Calculations on a single Cu atom adsorbed on Mg(0001) with r2SCAN+rVV10 (remark: this method missed its lab check on metal adatoms) yield an adatom binding energy relative to the free atom (negative = bound) of -2.733 eV.
Calculations on Mo adatom (single) on Mo(110), top layer Mo_3Sn in composition with GGA-PBEsol (remark: the same calculation in r2SCAN+rVV10 missed its lab check on metal adatoms; the added element's arrangement is assumed) yield an adatom binding energy relative to the free atom (negative = bound) of -5.192 eV.
With RPBE, we obtain for a single Ru atom adsorbed on the Co(0001) surface at 1/4 ML C coverage (remark: the same calculation in r2SCAN+rVV10 missed its lab check on metal adatoms; the adatom is metastable, as it's lower once it enters or rearranges the surface; the added element's arrangement is assumed) an adatom binding energy relative to the free atom (negative = bound) of -5.691 eV.
With RPBE, we obtain for a single Co adatom on a single pseudomorphic layer of Ag on Pt(111) (remark: the same calculation in r2SCAN+rVV10 missed its lab check on metal adatoms; the added element's arrangement is assumed) an adatom binding energy relative to the free atom (negative = bound) of -2.040 eV.
With GGA-PBEsol, we obtain for a single Cu adatom on a 3% biaxially stretched Cu(110) surface (remark: the same calculation in r2SCAN+rVV10 missed its lab check on metal adatoms) an adatom binding energy relative to the free atom (negative = bound) of -3.730 eV.
With r2SCAN+rVV10, we obtain for one ruthenium adatom on a 1×1 commensurate iridium overlayer two atomic layers thick on Rh(111) (remark: this method missed its lab check on metal adatoms; the program warned about an electronic state; functionals disagree on its spin; the slab's magnetism may be an artefact; the added element's arrangement is assumed) an adatom binding energy relative to the free atom (negative = bound) of -5.008 eV.
Calculations on a single Mo adatom on W(110) with RPBE (remark: the same calculation in r2SCAN+rVV10 missed its lab check on metal adatoms) yield an adatom binding energy relative to the free atom (negative = bound) of -5.134 eV.
Calculations on a single W adatom on Ru(10-10) with RPBE (remark: the same calculation in r2SCAN+rVV10 missed its lab check on metal adatoms; the program warned about an electronic state; the slab's magnetism may be an artefact) yield an adatom binding energy relative to the free atom (negative = bound) of -6.444 eV.
Calculations on a single Si adatom on TiN(111), with a full layer of NH in the places of the next N with r2SCAN+rVV10 (remark: not checked against measurements; an idealized termination) yield an adatom binding energy relative to the free atom (negative = bound) of -4.435 eV.
With r2SCAN+rVV10, we obtain for one ruthenium adatom on a 1×1 commensurate copper overlayer two atomic layers thick on Ir(111) (remark: this method missed its lab check on metal adatoms; the adatom is metastable, as it's lower once it enters or rearranges the surface; it's partly embedded in the top layer; the added element's arrangement is assumed) an adatom binding energy relative to the free atom (negative = bound) of -3.833 eV.
Calculations on a single Mo adatom on two layers of pseudomorphic Nb on Ta(110) with r2SCAN+rVV10 (remark: this method missed its lab check on metal adatoms; the added element's arrangement is assumed) yield an adatom binding energy relative to the free atom (negative = bound) of -4.276 eV.
Calculations on a single Au adatom on bare α-quartz SiO2(0001), closed by siloxane bridges with HSE06+D3(BJ)//r2SCAN+rVV10 (remark: the same calculation in r2SCAN+rVV10 missed its lab check on metal adatoms) yield an adatom binding energy relative to the free atom (negative = bound) of -0.259 eV.